r2SCAN meta-GGA gives tetragonal In2Au4La(101) surface (space group #139) a vacuum work function of 4.39 eV. r2SCAN meta-GGA predicts that orthorhombic NiCo2Ge2(011) surface (space group #51) has a vacuum work function of 4.79 eV. r2SCAN meta-GGA gives the (112) surface of GdFe2SiC (space group Cmcm) a vacuum work function of 3.89 eV. r2SCAN meta-GGA predicts that orthorhombic WNbB(010) surface (space group #63) has a vacuum work function of 5.06 eV.